Computed values

r2SCAN predicts that the (11-20) surface of BaMnO3 (space group P63cm) has an ionization potential of 4.3 eV.
r2SCAN predicts that a Cs₃GaOS₂(11-1) slab (space group P2₁/c, monoclinic) has an ionization potential of 3.5 eV.
r2SCAN+rVV10 predicts that the (01-1) face of Ba₄ZnGaN₄ (barium zinc gallium nitride) (space group P-1, triclinic) has an ionization potential of 2.1 eV.